DFT results

* (101) face of alpha-cristobalite (SiO₂) bearing 4.9 OCH₃ groups per square nanometer, surface O atom (bonded to C and Si; 0.8 Å below the surface's top heavy atom; one of 4 alike): r2SCAN ΔSCF on r2SCAN+rVV10 geometries (remark: its lab check passed, but had no case like this) O 1s core ionization energy (vacuum-level reference, calibrated using one measured peak) 537.05 eV, XPS chemical shift of O 1s from the substrate component 0.20 eV, initial-state contribution to the O 1s core-level shift relative to the substrate peak -0.07 eV, O 1s core-level shift from the substrate line (final-state part only) 0.27 eV